First-principles data

Compound, Symmetry, Method, Remark, Energy relative to the composition-weighted average of In₂Sb and Ga₂Sb in their P63/mmc forms [meV per atom]
GaInSb, P6₃/mmc, rSCAN, doubtful: the cell and its end members may not have kept one structure, 8.142